Calculated properties

InGaZnO$_4$ in the amorphous state, O atom (bonded to 2 In, 1 Ga and 1 Zn at 1.93 to 2.27 Å) (the higher in coupling of 2 such), defect-free, melt-quenched sample 6 by r²SCAN (remark: such values missed their lab check; a learned potential made the glass) -> quadrupole coupling C_Q of ¹⁷O 1.91 MHz, field-gradient asymmetry η 0.40